{"compound": "ordered Sr₂Cd₀.₅Zn₀.₅", "space_group": "#123", "method": "r2SCAN meta-GGA", "resistivity × MFP, worst axis [×10⁻¹⁶ Ω m²]": 53.2}
{"compound": "Ba₂AgSi (barium silver silicide)", "space_group": "#160", "method": "r2SCAN+rVV10", "resistivity × MFP, worst axis [×10⁻¹⁶ Ω m²]": 952}
{"compound": "Zr₃CoP₂ (zirconium cobalt phosphide)", "space_group": "#11", "method": "r2SCAN meta-GGA", "resistivity × MFP, worst axis [×10⁻¹⁶ Ω m²]": 54.2}
{"compound": "Y3RuSi3", "space_group": "C2/m", "method": "r2SCAN meta-GGA", "resistivity × MFP, worst axis [×10⁻¹⁶ Ω m²]": 55.2}
{"compound": "La₂Ir intermetallic", "space_group": "#36", "method": "r2SCAN meta-GGA", "resistivity × MFP, worst axis [×10⁻¹⁶ Ω m²]": 54.0}
{"compound": "Ba2Zn", "space_group": "Cmc21", "method": "r2SCAN meta-GGA", "resistivity × MFP, worst axis [×10⁻¹⁶ Ω m²]": 140}
{"compound": "La₃GaN (lanthanum gallium nitride)", "space_group": "#63", "method": "r2SCAN+rVV10", "resistivity × MFP, worst axis [×10⁻¹⁶ Ω m²]": 51.5}
{"compound": "Sr₄Ca₅Mg₂ intermetallic", "space_group": "#10", "method": "r2SCAN meta-GGA", "resistivity × MFP, worst axis [×10⁻¹⁶ Ω m²]": 83.8}
{"compound": "Sr4ZnN", "space_group": "C2/m", "method": "r2SCAN+rVV10", "resistivity × MFP, worst axis [×10⁻¹⁶ Ω m²]": 144}
{"compound": "Ba₂SrAg intermetallic", "space_group": "#99", "method": "r2SCAN meta-GGA", "resistivity × MFP, worst axis [×10⁻¹⁶ Ω m²]": 117, "degree of transport spin polarisation [%]": 3}
{"compound": "Ba₂Rh intermetallic", "space_group": "#186", "method": "r2SCAN+rVV10", "resistivity × MFP, worst axis [×10⁻¹⁶ Ω m²]": 76.6}
{"compound": "Ba₄MgGa₃ intermetallic", "space_group": "#25", "method": "r2SCAN meta-GGA", "resistivity × MFP, worst axis [×10⁻¹⁶ Ω m²]": 69.3}
{"compound": "CNY₄", "space_group": "#74", "method": "r2SCAN meta-GGA", "resistivity × MFP, worst axis [×10⁻¹⁶ Ω m²]": 46.1}
{"compound": "Ni₂FeSe₆ (nickel iron selenide)", "space_group": "#12", "method": "r2SCAN+rVV10", "resistivity × MFP, worst axis [×10⁻¹⁶ Ω m²]": 64.0}
{"compound": "Ba3SiO", "space_group": "C2/m", "method": "r2SCAN+rVV10", "resistivity × MFP, worst axis [×10⁻¹⁶ Ω m²]": 353}
{"compound": "BaSr7Ca4", "space_group": "Cm", "method": "r2SCAN meta-GGA", "resistivity × MFP, worst axis [×10⁻¹⁶ Ω m²]": 294, "degree of transport spin polarisation [%]": 16}
{"compound": "Ba₇LaRh₃ intermetallic", "space_group": "#160", "method": "r2SCAN+rVV10", "resistivity × MFP, worst axis [×10⁻¹⁶ Ω m²]": 37.6, "degree of transport spin polarisation [%]": 8}
{"compound": "La₃AuO (lanthanum gold oxide)", "space_group": "#63", "method": "r2SCAN+rVV10", "resistivity × MFP, worst axis [×10⁻¹⁶ Ω m²]": 49.3}
{"compound": "BaSrRu₂Si₂ (barium strontium ruthenium silicide)", "space_group": "#99", "method": "r2SCAN+rVV10", "resistivity × MFP, worst axis [×10⁻¹⁶ Ω m²]": 92.9, "degree of transport spin polarisation [%]": 34}
{"compound": "LaCePd₆ intermetallic", "space_group": "#123", "method": "r2SCAN meta-GGA", "resistivity × MFP, worst axis [×10⁻¹⁶ Ω m²]": 28.3}
{"compound": "SrCa₂Ag intermetallic", "space_group": "#123", "method": "r2SCAN meta-GGA", "resistivity × MFP, worst axis [×10⁻¹⁶ Ω m²]": 60.6}
{"compound": "SrCa₂Zn intermetallic", "space_group": "#71", "method": "r2SCAN meta-GGA", "resistivity × MFP, worst axis [×10⁻¹⁶ Ω m²]": 24.7}
{"compound": "La₄FeZn₃ intermetallic", "space_group": "#123", "method": "r2SCAN meta-GGA", "resistivity × MFP, worst axis [×10⁻¹⁶ Ω m²]": 32.9, "degree of transport spin polarisation [%]": 12}
{"compound": "CoPdTe₆ (cobalt palladium telluride)", "space_group": "#2", "method": "r2SCAN meta-GGA", "resistivity × MFP, worst axis [×10⁻¹⁶ Ω m²]": 34.5}
{"compound": "BaZrP (barium zirconium phosphide)", "space_group": "#129", "method": "r2SCAN+rVV10", "resistivity × MFP, worst axis [×10⁻¹⁶ Ω m²]": 54.0}
{"compound": "Sc₅Ag intermetallic", "space_group": "#8", "method": "r2SCAN meta-GGA", "resistivity × MFP, worst axis [×10⁻¹⁶ Ω m²]": 130}
{"compound": "SrCa₂YRh intermetallic", "space_group": "#123", "method": "r2SCAN meta-GGA", "resistivity × MFP, worst axis [×10⁻¹⁶ Ω m²]": 31.0, "degree of transport spin polarisation [%]": -34}
{"compound": "C₂SbY₄", "space_group": "#63", "method": "r2SCAN meta-GGA", "resistivity × MFP, worst axis [×10⁻¹⁶ Ω m²]": 860}
{"compound": "Y₅AgGa₂ intermetallic", "space_group": "#140", "method": "r2SCAN meta-GGA", "resistivity × MFP, worst axis [×10⁻¹⁶ Ω m²]": 62.5}
{"compound": "Dy₃Co₁₁B₄ (dysprosium cobalt boride)", "space_group": "#191", "method": "r2SCAN meta-GGA", "resistivity × MFP, worst axis [×10⁻¹⁶ Ω m²]": 22.8, "degree of transport spin polarisation [%]": 41}
{"compound": "CNSc₄", "space_group": "#12", "method": "r2SCAN meta-GGA", "resistivity × MFP, worst axis [×10⁻¹⁶ Ω m²]": 85.9}
{"compound": "Ba₂GeIr₂Si", "space_group": "#99", "method": "r2SCAN+rVV10", "resistivity × MFP, worst axis [×10⁻¹⁶ Ω m²]": 70.5}